Calculated properties

r2SCAN predicts that interstitial Ni at the Ga core of the 90° Shockley partial in GaAs (F-43m) (Burgers vector 1/6⟨112⟩, line along ⟨110⟩, glide plane (111), core structure: glide set, with the double-period reconstruction, one defect per 16.0 Å of line) has a shortest bond length of Ni at the dislocation core in the +1 charge state of 2.34 angstrom, a Löwdin charge on Ni at the dislocation core in charge state +1 of 0.63 e, a Hirshfeld-projected atomic moment of nickel at the dislocation core for defect charge +1 of 0.56 μB, a distance r from the core center, most stable site, charge state +1 of 1.5 angstrom and an excess Voronoi cell volume in the defect-free core at its preferred segregation site (charge state +1) of -0.1 %.
r2SCAN gives an extra Ni atom in organosilicate glass (SiCOH) with CH2 as a quarter of its bridges (charge -1, mean over cells' lowest sites) (remark: this method missed its lab check; the glass is a bond-switching model) a dNN of Ni of 1.54 angstrom.
r2SCAN gives Ni interstitial in a-Nb2O5 (q = 0, average of the lowest-energy sites of the cells) (remark: this method missed its lab check; a learned potential made the glass; charge or spin leaves the guest in some cells; an electronic state is unsure) a dNN of Ni of 1.91 angstrom.
r2SCAN gives an extra Ni atom in amorphous InGaZnO4 (charge +3, mean over cells' lowest sites) (remark: this method missed its lab check; a learned potential made the glass) a dNN of Ni of 1.83 angstrom.
r2SCAN gives an extra Ni atom in amorphous GeS2 (charge +2, mean over cells' lowest sites) (remark: this method missed its lab check; a learned potential made the glass; the guest binds to a flaw of the glass in some cells) a dNN of Ni of 2.16 angstrom.
r2SCAN gives Ni interstitial in a-AlN (q = 0, average of the lowest-energy sites of the cells) (remark: this method missed its lab check; a learned potential made the glass) a dNN of Ni of 1.82 angstrom.